Computed values

[DFT-PBEsol] Cr3NbC4 (Pm-3m): elastic stiffness coefficient c44 = 107.5 GPa, largest atomic spin magnetic moment = 1.303 μB, magnetocrystalline anisotropy energy (positive for an easy axis) = 0.000 meV atom⁻¹, K_MCA (> 0 for an easy axis) = 0.000 MJ/m³, orbital part of the moment on the most strongly magnetic element = -0.016 μB, Poisson's ratio from the Hill-averaged bulk and shear moduli = 0.257
[PET-OMat-S (machine-learned potential)] NdBiTe (P4/nmm): elastic stiffness coefficient c44 = 21.61 GPa, Poisson's ratio from the Hill-averaged bulk and shear moduli = 0.263, vL (polycrystal) = 3.212 km s⁻¹, polycrystalline shear wave velocity = 1.823 km s⁻¹, Debye temperature derived from elastic moduli = 190.1 K
[SevenNet-0 (machine-learned potential)] ZnLa2Si (P4/mmm): elastic stiffness coefficient c44 = 21.73 GPa, Poisson's ratio from the Hill-averaged bulk and shear moduli = 0.358, vL (polycrystal) = 3.469 km s⁻¹, polycrystalline shear wave velocity = 1.631 km s⁻¹, Debye temperature derived from elastic moduli = 184.7 K
[EAM (force field)] Al2Co8TiW (P3m1): elastic stiffness coefficient c44 = 40.70 GPa, Poisson's ratio from the Hill-averaged bulk and shear moduli = 0.342, vL (polycrystal) = 5.318 km s⁻¹, polycrystalline shear wave velocity = 2.607 km s⁻¹, Debye temperature derived from elastic moduli = 369.3 K
[DFT-PBEsol] SrEu4Mg (P4/mmm): elastic stiffness coefficient c44 = 19.71 GPa, largest atomic spin magnetic moment = 7.279 μB, Poisson's ratio from the Hill-averaged bulk and shear moduli = 0.219, vL (polycrystal) = 2.500 km s⁻¹, polycrystalline shear wave velocity = 1.500 km s⁻¹, Debye temperature derived from elastic moduli = 147.5 K
[PET-MAD-S 1.6 (machine-learned potential)] ordered Mg0.25Zn0.75Se0.25Te0.75 (P3m1), with the lattice vectors of MgCd3SeTe3: elastic stiffness coefficient c44 = 15.89 GPa, Poisson's ratio from the Hill-averaged bulk and shear moduli = 0.195, vL (polycrystal) = 3.210 km s⁻¹, polycrystalline shear wave velocity = 1.976 km s⁻¹, Debye temperature derived from elastic moduli = 201.8 K
[SevenNet-0 (machine-learned potential)] ZnZrF6 (zinc hexafluorozirconate) (P-31c), with the lattice vectors of ZnTiF6: elastic stiffness coefficient c44 = 35.15 GPa, Poisson's ratio from the Hill-averaged bulk and shear moduli = 0.268, vL (polycrystal) = 4.237 km s⁻¹, polycrystalline shear wave velocity = 2.384 km s⁻¹, Debye temperature derived from elastic moduli = 332.3 K
[SevenNet-l3i5 (machine-learned potential)] Hf4Fe3Zn (P4/mmm): elastic stiffness coefficient c44 = 18.59 GPa, Poisson's ratio from the Hill-averaged bulk and shear moduli = 0.414, vL (polycrystal) = 4.028 km s⁻¹, polycrystalline shear wave velocity = 1.546 km s⁻¹, Debye temperature derived from elastic moduli = 206.5 K
[PET-OMat-S (machine-learned potential)] Cd2ZnS2Te (P3m1): elastic stiffness coefficient c44 = 16.12 GPa, Poisson's ratio from the Hill-averaged bulk and shear moduli = 0.337, vL (polycrystal) = 3.756 km s⁻¹, polycrystalline shear wave velocity = 1.862 km s⁻¹, Debye temperature derived from elastic moduli = 206.7 K
[PET-OMat-S (machine-learned potential)] Pd3Pt2Si4 (P3m1): elastic stiffness coefficient c44 = 36.62 GPa, Poisson's ratio from the Hill-averaged bulk and shear moduli = 0.419, vL (polycrystal) = 4.053 km s⁻¹, polycrystalline shear wave velocity = 1.513 km s⁻¹, Debye temperature derived from elastic moduli = 201.2 K
[DFT-HSE06] Ni2TaIn (P4/mmm), with the lattice vectors of AlTaNi2: elastic stiffness coefficient c44 = 144.6 GPa
[DFT (LDA)] ZnPb2O3 (P-3m1) (remark: doubtful: the cell is unstable against strain in DFT): elastic stiffness coefficient c44 = 58.62 GPa, Poisson's ratio from the Hill-averaged bulk and shear moduli = 0.421
[PET-OMat-S (machine-learned potential)] GaZnMn4N2 (P-6m2): elastic stiffness coefficient c44 = 83.74 GPa, Poisson's ratio from the Hill-averaged bulk and shear moduli = 0.286, vL (polycrystal) = 5.996 km s⁻¹, polycrystalline shear wave velocity = 3.280 km s⁻¹, Debye temperature derived from elastic moduli = 489.1 K
[MACE-MPA-0 (machine-learned potential)] MnCr2SnSe6 (R3): elastic stiffness coefficient c44 = 26.77 GPa, Poisson's ratio from the Hill-averaged bulk and shear moduli = 0.309, vL (polycrystal) = 3.960 km s⁻¹, polycrystalline shear wave velocity = 2.080 km s⁻¹, Debye temperature derived from elastic moduli = 246.2 K
[MACE-MPA-0 (machine-learned potential)] Ni3Hf2Si4 (P-3m1): elastic stiffness coefficient c44 = 36.67 GPa, Poisson's ratio from the Hill-averaged bulk and shear moduli = 0.363, vL (polycrystal) = 5.025 km s⁻¹, polycrystalline shear wave velocity = 2.327 km s⁻¹, Debye temperature derived from elastic moduli = 314.5 K
[Stillinger-Weber (force field)] ordered CdS0.5Se0.25Te0.25 (P3m1): elastic stiffness coefficient c44 = 28.79 GPa, Poisson's ratio from the Hill-averaged bulk and shear moduli = 0.260, vL (polycrystal) = 4.156 km s⁻¹, polycrystalline shear wave velocity = 2.367 km s⁻¹, Debye temperature derived from elastic moduli = 259.1 K